Crystal, System, Theory, Remark, Core-level Ir 4f7/2 binding-energy shift (relative to Ir bonded to 6 O in gaseous Ir(acac)3) [eV]
hydroxylated (0001) surface of α-Al2O3 with a bridging OH density of 15.3 nm⁻², "Ir atom (in C10H14IrO4; bonded to 3 O, and to 3 O of the surface) of the adsorbed product of the step O-H* + Ir(acac)3 → O-Ir(acac)2* + Hacac, adsorbed at an areal density of 0.73/nm²", HSE06 ΔSCF on r²SCAN+rVV10 geometries, not checked against measurements; the product may have lower forms; less sure for a transition metal in a compound, -1.03